PBEsol on HSE06 geometries run on β-trisilicon tetranitride in P63/m, hexagonal, germanium substitutional on nitrogen (Ge(N)), charge +2, spin 1/2, on the N site with 3 Si at a mean 1.73 Å, about C1 symmetry, nucleus: Ge with 1 N at 2.07 Å and 3 Si at 2.23 to 2.35 Å, part of the defect and with the most spin (remark: this charge is never the stable one) finished: ⁷³Ge quadrupolar coupling constant = 155 MHz, spin density integrated over the atom's Voronoi cell = 0.301 electrons
PBE0-D3(BJ)//ωB97X-D3(BJ) run on gaseous ReOF⁺, quartet, cation of: fluorooxorhenium (remark: the doublet is spin-contaminated, so the true gap may differ much) finished: change in electronic energy from quartet to doublet = 0.51 eV
optB88-vdW//rev-vdW-DF2 run on the reaction CH3C(CH)O* → CH3C(C)O* + H* on Al-terminated RuAl(100) (remark: the same calculation in rev-vdW-DF2 missed its lab check; a much lower path may exist) finished: forward barrier Ea,fwd, referenced to the adsorbed reactant = 1.60 eV
HSE06 on r2SCAN geometries run on amorphous mixed oxide of indium, gallium and zinc in the atomic proportions 3:1:1, Ga atom (bonded to 4 O; 3.59 Å from the defect) at an O vacancy holding one H (charge +1; as H on metal; the missing O was bonded to 3 In; nearest metals In at 2.0 Å, In at 2.1 Å, In at 2.2 Å, In at 3.2 Å and Ga at 3.6 Å) (remark: such values missed their lab check; a learned potential made the glass) finished: ⁷¹Ga quadrupolar coupling constant C_Q = -18.9 MHz
LAK on r2SCAN geometries run on amorphous In-Zn-O with In:Zn = 5:1, O atom (bonded to 4 In; to 5 In without the defect; 3.59 Å from the defect) at an O vacancy (charge +2; the missing O was bonded to 3 In and 1 Zn; nearest metals Zn at 2.5 Å, In at 2.6 Å, In at 2.7 Å, In at 2.7 Å and In at 3.0 Å) (remark: such values missed their lab check; a learned potential made the glass) finished: ¹⁷O NMR quadrupolar coupling parameter C_Q = -1.78 MHz
PBEsol on HSE06 geometries run on SiO2-on-silicon system with (111) substrate orientation, O vacancy (charge 0; 3.8 Å into the amorphous SiO2 from the interface; nearest its centre are Si at 1.4 Å, Si at 1.4 Å and O at 2.4 Å) in a stack (remark: atoms' shifts narrowly missed their lab check; one small model of the interface) finished: initial-state contribution to the defect-induced O 1s binding-energy shift of an atom 3.3 Å from the defect's center = 0.06 eV, initial-state contribution to the defect-induced Si 2p binding-energy shift of an atom 3.6 Å from the defect's center = 0.05 eV, initial-state contribution to the defect-induced Si 2p binding-energy shift of an atom 3.7 Å from the defect's center = 0.01 eV, initial-state contribution to the defect-induced O 1s binding-energy shift of an atom 3.8 Å from the defect's center = 0.04 eV, initial-state contribution to the defect-induced Si 2p binding-energy shift of an atom 3.8 Å from the defect's center = 0.07 eV, initial-state contribution to the defect-induced Si 2p binding-energy shift of an atom 3.9 Å from the defect's center = 0.06 eV
r²SCAN run on GaN:Mg (P63mc, [Mg] = 2.7×10²¹ cm⁻³, 6.25% of Ga sites), periodic array of neutral dopants, at the undoped r2SCAN lattice (remark: not checked against measurements) finished: mean lattice strain Δa/a on cell relaxation = 0.225 %, Δc/c upon cell relaxation = 0.294 %, stress-free strain perpendicular to c = 0.191 %, linear lattice dilation per unit dopant density = 0.82 Å^3, computed lattice-strain contribution to the doping-induced band gap change = -0.049 eV
r2SCAN+rVV10 run on H-covered diamond(001)-2×1, neutral N atom on C's site, 1.01 nm² cell (remark: a carrier lies partly on the slab's underside; includes a rearrangement of the surface) finished: average bond distance ⟨r⟩ to the surrounding host atoms for N in the second atomic plane = 1.47 angstrom, mean length of the N atom's bonds to the host (in the third atomic layer (between the dimer rows)) = 1.48 Å, mean length of the N atom's bonds to the host (in the third atomic layer (under a dimer row)) = 1.46 Å, mean length of the N atom's bonds to the host (in the fourth atomic layer (between the dimer rows)) = 1.49 Å
r²SCAN run on ZnO in P63mc, inversion domain boundary of the type IDB* on (10-10), under 2% tensile biaxial strain in the plane (remark: not checked against measurements) finished: fault energy per unit area = 125 mJ/m²
HSE06 run on zirconium diarsenide in Pnma, orthorhombic, r2SCAN structure, axes b < a < c finished: Sharvin conductance per unit area through the (001) plane = 0.0524 ×10¹⁵ S/m², Sharvin conductance per unit area through the (100) plane = 0.120 ×10¹⁵ S/m², Sharvin conductance per unit area through the (010) plane = 0.0823 ×10¹⁵ S/m², Sharvin conductance per unit area through the (110) plane = 0.0976 ×10¹⁵ S/m², Sharvin conductance per unit area through the (101) plane = 0.104 ×10¹⁵ S/m², Sharvin conductance per unit area through the (011) plane = 0.0808 ×10¹⁵ S/m²
rev-vdW-DF2//r2SCAN+rVV10 run on Au(111) whose terrace holds 0.9 F atoms per nm², etch step *AuF2 + *F → AuF3(g) (the Au is an adatom, and takes F from the terrace), 1.16 nm² cell (remark: not checked against measurements) finished: reaction energy including product desorption = 3.18 eV, reaction energy excluding product desorption = 0.60 eV, desorption energy of the product molecule = 2.58 eV
r²SCAN run on beta-gallia in C2/m, monoclinic, carbon–carbon defect pair (C(O)–C(O)), charge +2, at a 3-fold site of O, C1 symmetry, atom: the other of the defect's two C, with 1 C and 1 Ga as neighbours finished: largest eigenvalue of the on-site force-constant matrix (all other atoms held fixed) = 86.0 eV/Å², on-site force constant along the intermediate principal axis (all other atoms fixed) = 7.38 eV/Å², self-force constant along the softest principal axis with the rest of the lattice frozen = 5.31 eV/Å²
r²SCAN run on tetragonal (P42/nmc) Hf0.5Zr0.5O2, clamped to the polar phase's (111) plane at -1% biaxial strain, in its own lowest orientation, one quasi-random Hf16Zr16O64 cell (remark: not checked against measurements) finished: computed band gap = 4.82 eV
transition-state theory on rev-vdW-DF2//r2SCAN+rVV10 run on bare Mo(110), reaction Mo(PhEt)2 → C16H19Mo* + H* (by C-H scission; Mo(PhEt)2 = bis(ethylbenzene)molybdenum) at a full inhibitor layer of acetic acid (bound by AcOH → C2H3O* + O* + ½ H2; 3.9 per nm²), 1.54 nm² cell, gas at 10 Pa (remark: not checked against measurements; with estimated vibrations) finished: log10 of the back-reaction rate constant in s⁻¹ at 250 °C = 7.0, decadic logarithm of the reaction probability per incident molecule at 250 °C = -20.5
r2SCAN+rVV10 run on a 5-atom W cluster on monolayer WS2 (remark: this method missed its lab check; reactions weren't searched for, so a lower one may exist) finished: ΔE (surface-bond-breaking vs lowest-energy intact configuration) = -1.59 eV
transition-state theory on HSE06-D3(BJ)//r2SCAN+rVV10 with a CCSD(T) cluster correction run on Si(100)-(2×1) slab fully Cl-capped at the dimers, one Cl per dimer atom, etch step H(g) → H (on its neighbour Si), with the surface's Si-Si parted (the first reaction of H• near the Si-Si back bond of (*Si)2(*SiCl)SiCl), 1.18 nm² cell (remark: this method missed its lab check on barriers; a lower path may exist; another bond may react more easily; semilocal DFT tends to lower or remove radicals' barriers; the saddle may be that of another motion) finished: common logarithm of the reaction frequency per free site in s⁻¹ at 25 °C, gas supplied at 1 Torr = 4.2, common logarithm of the reaction frequency per free site in s⁻¹ at 250 °C, gas supplied at 1 Torr = 4.7, common logarithm of the reaction frequency per free site in s⁻¹ at 600 °C, gas supplied at 1 Torr = 4.9
PBEsol ΔSCF on r2SCAN+rVV10 geometries run on Ir(111)-(2×2) with 0.25 ML of O in fcc sites, surface Ir atom (bonded to 9 Ir, and to C of the adsorbate; 1.1 Å below the adsorbate-free surface's top heavy atom) beside reacted CF (split into CO (with O from the slab, on Ir) and F (on Ir)), coverage 0.98 per nm² (remark: its lab check passed, but had no case like this; other products may be lower) finished: binding energy Eb of the iridium 4f7/2 level with respect to the Fermi energy after calibration to one experimental line = 60.87 eV, Ir 4f7/2 CLS relative to the substrate component = 0.06 eV
optB88-vdW//rev-vdW-DF2 run on HF* dissociation to F* and H* on the Al-terminated Al3Ti(110) surface (remark: not checked against measurements) finished: ΔEr (each adsorbed species calculated separately) = -1.47 eV
ωB97M(2)//PBE0-D3(BJ) run on gas-phase reaction GeH3Cl → GeH2Cl + H finished: ΔH_diss(298 K) of the bond = 350.3 kJ/mol
scalar-relativistic MP2 run on pair of neutral H and Mn atoms in vacuum, lowest electronic state found, relative to the separate atoms (remark: not checked against measurements) finished: pair potential V(r) at r = 0.25 Å = 392.9 eV, pair potential V(r) at r = 0.3 Å = 261.6 eV, pair potential V(r) at r = 0.35 Å = 178.4 eV, pair potential V(r) at r = 0.4 Å = 124.4 eV, pair potential V(r) at r = 0.45 Å = 88.62 eV, pair potential V(r) at r = 0.5 Å = 64.38 eV
transition-state theory with Eckart tunneling on PW6B95-D3(BJ)//ωB97X-D3(BJ) run on oxidative addition reaction Ir(CH2CHCH2)(CO)3 + SiH2Cl2 → Ir(CH2CHCH2)(SiH2Cl)Cl(CO)3 in the gas phase (remark: the same calculation in ωB97M-V missed its lab check on rates; may be far slower at low pressure) finished: log10 rate constant (cm3 molecule-1 s-1, 100 °C, high-P limit) = -31.0, log10 rate constant (cm3 molecule-1 s-1, 200 °C, high-P limit) = -27.6, log10 rate constant (cm3 molecule-1 s-1, 300 °C, high-P limit) = -25.4, log10 rate constant (cm3 molecule-1 s-1, 400 °C, high-P limit) = -23.8
r2SCAN+rVV10 run on a single B adatom on Cu(111) finished: shortest distance to an Cu atom at the most stable adsorption site = 1.86 angstrom, Δz from the clean surface's topmost atom, at the most stable binding site = 1.00 angstrom, net Bader charge at the lowest-energy adsorption site = -0.08 e, absolute value of the Hirshfeld-projected spin moment on the adatom, most stable site = 0.00 μ_B
LAK + Boltzmann transport with a constant mean free path run on SrIrIn4 in Pmma, r2SCAN structure, axes b < c < a (remark: not checked against measurements) finished: transverse ordinary magnetoresistance Δρ/ρ0 (three-axis mean, B × mean free path = 100 T·nm) = 1.5 %, transverse ordinary magnetoresistance Δρ/ρ0 (three-axis mean, B × mean free path = 1000 T·nm) = 49 %, orbital Δρ/ρ (B ∥ I, three-axis average, Bℓ = 100 T nm) = 0.47 %, orbital Δρ/ρ (B ∥ I, three-axis average, Bℓ = 1000 T nm) = 8.8 %
HSE06 ΔSCF on r2SCAN geometries run on amorphous Ga-Zn-O with Ga:Zn = 5:1, O atom (of those within 4 Å) whose 1s level changes most at an O vacancy holding one H (charge +1) (remark: not checked against measurements; a learned potential made the glass; without the cell's charged background, about 0.2 eV higher per unit of positive charge; some sites include a lasting rearrangement of the glass) finished: O 1s core-level shift (CLS) averaged over 6 sites and referenced to the mean O binding energy in the defect-free film = 0.02 eV, lowest O 1s core-level shift among 6 sites, relative to the mean O 1s binding energy of the defect-free film = -0.82 eV, O 1s chemical shift with respect to the average O 1s binding energy in the defect-free film, highest of 6 sites = 1.12 eV
r2SCAN+rVV10 run on polar Pca2₁ Hf0.5Zr0.5O2 containing Al on 6.25% of cation sites together with compensating O-site vacancies on 1.56% of O sites, (001) film at 0% biaxial strain, one quasi-random Hf15Zr15Al2O63 cell finished: Z*(Al), mean = 3.36 e, Z*(Hf), mean = 5.20 e, Z*(Zr), mean = 5.28 e, Z*(O), mean = -2.60 e
r2SCAN+rVV10 run on SiCl4 on H-terminated Ge(111), all top-layer Ge dangling bonds capped by H, coverage 0.80 per nm², intact finished: deformation energy of the substrate = 0.00 eV, adsorbate contribution to the deformation energy = 0.00 eV, interaction energy of adsorbate and substrate frozen in their adsorbed geometries = -0.27 eV, non-local dispersion part of the adsorption energy = -0.23 eV, zero-point energy change upon adsorption (ΔZPE) = 0.01 eV, ω_max of the adsorbate (harmonic) = 615 cm-1
optB88-vdW//r2SCAN+rVV10 run on bare Ru(0001) surface, reaction Ru(EtCp)2 → C14H17Ru* + H* (by C-H scission; Ru(EtCp)2 = bis(ethylcyclopentadienyl)ruthenium) at a full inhibitor layer of ethanol (bound by EtOH → C2H5O* + ½ H2; 5.7 per nm²), less one molecule per cell,, 1.57 nm² cell (remark: not checked against measurements; an unconfirmed saddle; the inhibitors move aside, over an unknown barrier) finished: energy of the transition state with respect to the separated reactants = 0.35 eV, transition-state energy relative to the adsorbed state = 1.22 eV, TS energy on the inhibited surface relative to that on the uninhibited surface, each at its best site = 2.02 eV
r2SCAN + transition-state theory with r2SCAN vibrations run on RhSi in Pnma, Rh-Si divacancy (remark: this method missed its lab check on diffusion in compounds; a lower path may exist) finished: log10 of the defect diffusion coefficient along the a axis in cm²/s at 300 °C = -14.8
r2SCAN with semicore states run on amorphous mixed oxide of indium, gallium and zinc in the atomic proportions 4:1:1, O atom (bonded to 3 In and 1 Ga at 1.85 to 2.34 Å), defect-free, quenched sample 1 (remark: such values missed their lab check; a learned potential made the glass) finished: ¹⁷O NMR quadrupolar coupling parameter C_Q = -2.51 MHz
r²SCAN run on amorphous In-Ga-Zn oxide (In:Ga:Zn = 1:3:6), Ga atom (bonded to 4 O; 3.29 Å from the defect) at an O vacancy (charge +2; the missing O was bonded to 1 In and 2 Zn; nearest metals In at 2.1 Å, Zn at 2.3 Å, Zn at 3.0 Å, Ga at 3.3 Å and Zn at 3.4 Å) (remark: such values missed their lab check; a learned potential made the glass) finished: ⁷¹Ga quadrupolar coupling constant C_Q = -13.7 MHz, electric field gradient asymmetry parameter = 0.45
HSE06 (relaxed in HSE06) + transition-state theory with r2SCAN prefactors run on oxygen vacancy point defect in non-crystalline In2O3, 180-atom sample no. 3 (remark: a learned potential made the glass; not checked against measurements) finished: log10 D (cm²/s) at 100 °C, q = +2 = -17.6, log10 D (cm²/s) at 200 °C, q = +2 = -14.3, log10 D (cm²/s) at 300 °C, q = +2 = -12.2, log10 D (cm²/s) at 400 °C, q = +2 = -10.7
ωB97M-V//ωB97X-D3(BJ) run on dissociative electron ionisation of an isolated TaI5 molecule into TaI4⁺, atomic iodine and 2 outgoing electrons (remark: not checked against measurements) finished: thermochemical threshold Eth(0 K) = 8.55 eV